DFT results

reaction Ni(iPr-amd)* + H* → Ni* + HiPr-amd* on Al/Ni-terminated NiAl(110), HiPr-amd: N,N'-diisopropylacetamidine, iPr-amd: N,N'-diisopropylacetamidinate / rev-vdW-DF2 (remark: the saddle is only one stage's, and another may be higher; a much lower path may exist; DFT didn't follow the whole path) / stretched Ni-N bond length in the TS geometry (bond breaking): 1.99 Å / N-H separation at the saddle point for the nascent bond: 1.67 Å / imaginary frequency of the transition state (magnitude, rigid slab): 275 1/cm / net atomic Bader charges summed over the adsorbate in the transition state: -0.87 e / change in forward activation energy on including zero-point energy: -0.09 eV